Calculated properties

crystal; theory; remark; result
amorphous La76Ba18Hf6 oxide; r²SCAN with HSE06's shift; a learned potential made the glass; "computed band gap energy by the Tauc method 4.78 eV; refractive index n at λ = 633 nm 2.046"
a-In0.64Ge0.23Sn0.13O1.68; r²SCAN with HSE06's shift; a learned potential made the glass; refractive index n at λ = 633 nm 2.028
a-Ge0.16Sb0.3Te0.39Se0.15; r2SCAN; a learned potential made the glass; εs 43.7
amorphous La50Hf39Zr11 oxide; r²SCAN with HSE06's shift; a learned potential made the glass; "computed band gap energy by the Tauc method 5.33 eV; refractive index n at λ = 633 nm 2.090"
a-Si0.07As0.2Se0.584S0.146; r²SCAN+D3; a learned potential made the glass; per-atom formation energy -0.0971 eV/atom
a-Si-H (42 at.% H, balance Si, 1.881 g/cc); r2SCAN; a learned potential made the glass; εs 9.69
amorphous Si63Mg37 oxide; r²SCAN with HSE06's shift; a learned potential made the glass; "computed band gap energy by the Tauc method 6.15 eV; refractive index n at λ = 633 nm 1.555"
a-Sn0.79W0.13Ga0.08O2.09; r²SCAN with HSE06's shift; a learned potential made the glass; "computed band gap energy by the Tauc method 3.06 eV; refractive index n at λ = 633 nm 2.034"